DFT results

## Ba2CaAl2As4 in C2/m, interstitial H
r2SCAN+rVV10 with HSE06 band edges results
(1-/1+) level relative to the valence band maximum: 0.58 eV
(1-/1+) level's depth below the conduction band minimum: 0.26 eV

## K2Cu3(SeO3)4 in P-1, no. 2, (010) surface plane, K termination above O
DFT-r2SCAN results
surface formation energy: 0.20 J m-2

## MgCdTe2 in P3m1, Cd on Te's site, site 1a at 0 0 0.63, in the growth that favours it most
r2SCAN+rVV10 with HSE06 band edges results
midgap formation energy: 2.23 eV

## β-VO(SO4) in Pnma, (100) surface, ending in O (out of O3S) over O, V, O2S (out of O3S), O, O and O3S, from the bulk band edges
DFT-HSE06 results
electron affinity: 6.97 eV

## 4H-carborundum, C-site F adjacent to an interstitial F atom (F_{C}–F_{i})
DFT-r2SCAN results
binding energy of the complex (F_{C}³⁺ + F_{i}¹⁻ → (F_{C}–F_{i})²⁺, positive = bound): 4.97 eV
binding energy of the complex (F_{C}²⁺ + F_{i}¹⁻ → (F_{C}–F_{i})¹⁺, positive = bound): 3.90 eV
binding energy of the complex (F_{C}¹⁺ + F_{i}¹⁻ → (F_{C}–F_{i})⁰, positive = bound): 2.32 eV

## Re3Se4Cl in P-1
r2SCAN+rVV10 results
formation enthalpy: -0.57 eV/atom

## delafossite copper indium oxide, Cu-site vanadium
r2SCAN with HSE06 band edges results
remark: further charges may be stable
unpaired electron count at charge +2: 2
unpaired electron count at charge +1: 3

## Ba2NdCu3O6 in P4/mmm, neutral Cu vacancy, site 2h at 0.5 0.5 0.14, Cu-rich
DFT-r2SCAN results
formation energy without structural relaxation: 2.74 eV
change in total magnetization ΔM (4f moments not counted): 0.6 μ_B

## C8H13CdCl2N5O4 in P-1, no. 2, H vacancy (VH), Wyck. 2i, x/a = 0.02, y/b = 0.88, z/c = 0.15
r2SCAN+rVV10 with HSE06 band edges results
(1-/1+) level relative to the valence band maximum: 2.05 eV
(1-/1+) level's depth below the conduction band minimum: 2.40 eV

## CdGa4As4Se in R3m, no. 160, Cd-site Sm (SmCd), Δμ at the growth limit of lowest defect ΔH_f
r2SCAN with HSE06 band edges results
midgap formation energy: 1.44 eV

## wurtzite CdTe in P63mc, Sb on Te's site, in the growth that favours it most
r2SCAN+rVV10 with HSE06 band edges results
remark: further charges may be stable
midgap formation energy: 0.61 eV

## Y4GeS3 in I4/mmm, no. 139, (101) surface plane, a half layer of YS termination above YS and YGe
DFT-r2SCAN results
half the trace of the surface stress tensor (tensile positive): 0.9 N/m

## siegenite (Ni2CoS4), neutral Ni vacancy (VNi), Ni-rich chemical potentials
DFT-r2SCAN results
defect formation enthalpy ΔH_f: 2.92 eV

## Nd(NH2SO3)3·2H2O in P-1, no. 2, (01-1) surface plane, O (out of HO) termination above H, H (out of HO) and HSO, from the bulk band edges
DFT-HSE06 results
remark: 4f levels left out
electron affinity: 1.50 eV

## SmMgPt intermetallic in P-62m, no. 189, neutral Mg vacancy (VMg), Mg-rich chemical potentials
DFT-r2SCAN results
formation energy without structural relaxation: 1.59 eV
change in total magnetization ΔM (4f moments not counted): 0.0 μ_B

## rutile germanium oxide in P4_2/mnm, no. 136, (110) surface plane, O termination above Ge2O2
DFT-r2SCAN results
surface relaxation Δz of the outer O atoms (relative to the slab center, outward positive): 0.06 angstrom